DFT results

Formula; Space group; Method; Result
C₅H₇NO₅S; P2₁/c; r²SCAN+rVV10; "mean Bader charge (C) 0.34 e; mean Bader charge (H) 0.35 e; mean Bader charge (O) -1.36 e; mean Bader charge (N) -1.37 e; mean Bader charge (S) 4.04 e"
Au₄CsKP₂; I4̄m2; r²SCAN+rVV10; "mean Bader charge (Cs) 0.81 e; mean Bader charge (K) 0.86 e; mean Bader charge (Au) -0.33 e; mean Bader charge (P) -0.17 e"